With HISS, we obtain for the (11-20) surface of ordered Sn0.2Ge0.8S0.4Se0.6 [R3m] (film thickness 3.9 Å) a theoretical direct gap Eg,dir of 1.836 eV.
With GGA-PBEsol, we obtain for Fe9S8 [Fm-3m] (remark: doubtful) an enthalpy of formation of -0.49 eV/atom.
With r2SCAN+D4, we obtain for a free-standing 2D crystal of CuSO4 [P21/m] (2-layer) (remark: not the ground state) a net spin moment of 0.17 μB/atom.
Calculations on the (010) surface of K2Ag2GeSe4 [Fddd] (10.2 Å film) with r2SCAN meta-GGA yield a CBM depth below vacuum of 3.50 eV.
Calculations on the (001) surface of MgMnF4 [C2/c] (film thickness 5.5 Å) with HSE06 hybrid DFT yield a VBM depth below vacuum of 7.32 eV.
Calculations on the (11-20) surface of Ni3Fe [R-3m] (film thickness 6.2 Å) with HSE12s (remark: doubtful: the run may have ended in a false, metastable or unconverged electronic or spin state) yield a density of states within about 0.2 eV of the Fermi energy of 0.185 states/eV per atom, a spin polarisation in the vicinity of the Fermi level of 18.15 % and a maximum site-projected spin moment of 3.450 μ_B.
Calculations on substitutional Bi on the Sn site (next to 6 Pd and 3 Pt) in PdPtSn [P-62m] (1 out of 9) with HSE06 hybrid DFT (remark: doubtful: it includes the strain energy of another functional's geometry) yield a substitution energy of 0.99 eV.
Calculations on substitutional Sn on the Ti site in Ti3Ag3S8 [R-3m] (1 out of 6) with BEEF-vdW yield a substitution energy of 2.77 eV.
Calculations on the neutral N interstitial in Au2AgTe4 [C2/c] (calculated in a cell of 28 atoms) with r2SCAN meta-GGA yield a maximum change in position of a host atom of 0.531 angstrom.
Calculations on a film, in (010) orientation, of ScAlO3 (about 8 Å thick, orientation given in the ordered crystal's axes, with indium in place of the outermost scandium) with HSE06 hybrid DFT yield a VBM depth below vacuum of 6.54 eV.
With rev-vdW-DF2, we obtain for the (100) surface of WRuO4 [Cmmm] (film thickness 13.5 Å) a density of states within about 0.2 eV of the Fermi energy of 0.604 states/eV per atom.
With SevenNet-l3i5+D3(BJ) (machine-learned potential), we obtain for La2OSe2 [Cmcm] an atomic volume of 24.1 Å³/atom.
Calculations on the (101) surface of Y5PtAu4 [P4/mmm] (film thickness 13.9 Å) with HSE12s yield a theoretical energy gap of 0.00 eV.
Calculations on FeCo9 [P-6m2] with PBEsol+SOC yield a density of states within about 0.4 eV of the Fermi energy of 1.088 states/eV per atom, a maximum site-projected spin moment of 2.360 μ_B and a magnitude of the largest atomic orbital magnetic moment of 0.086 μ_B.
With rMS-RPBEl, we obtain for La4PtSeS2 [Imma] a density of states within about 0.4 eV of the Fermi energy of 0.658 states/eV per atom.
With rVV10, we obtain for a free-standing 2D crystal of PdSnSe4 [P2/m] (1-layer-thick film) a CBM depth below vacuum of 5.27 eV.
Calculations on a (100) film of Sc3SiSe (about 15 Å thick (on the ordered crystal's own axes), with Fe for the outermost Sc) with HISS (remark: doubtful: this k-mesh is coarse for a metal) yield an electron work function of 4.43 eV.
Calculations on LiY3 [P63/mmc] with WC (remark: doubtful: it includes the strain energy of another functional's geometry) yield an enthalpy of formation of 0.19 eV/atom.
With r2SCAN+SOC, we obtain for a neutral Li interstitial in BaSrGa4O8 [P-31m] (42-atom cell, from the pure elements) (remark: doubtful: it includes the strain energy of another functional's geometry) a ΔEf of 0.82 eV.
Calculations on the (11-20) surface of PtAg3 [R-3m] (4.2 Å film) with r2SCAN+SOC (remark: doubtful: it includes the strain energy of another functional's geometry) yield a specific surface energy of 1.38 J m-2.
Calculations on a neutral vacancy on the Ca sublattice in Ca2TiO4 [Fddd] (calculated in a cell of 28 atoms) with HLE16 yield a cell spin magnetic moment of 2 μ_B and a maximum site-projected spin moment of 0.434 μ_B.
Calculations on substitutional Ge on the Al site (site 3 of 5) in ZnGa3Al12 [P4/mmm] (1 out of 24) with r2SCAN+SOC yield a density of states within about 0.4 eV of the Fermi energy of 0.340 states/eV per atom.
Calculations on a neutral W vacancy in WFePd6 [P4/mmm] (32-atom cell, from the pure elements) with vdW-DF2 (remark: doubtful: it includes the strain energy of another functional's geometry) yield a ΔEf of -1.49 eV.
Calculations on ordered HfSb0.25As0.5P0.25 [P-6m2] with MACE-MPA-0 (machine-learned potential) yield a min. optical phonon freq. at Γ (imag. as negative) of 68.97 1/cm.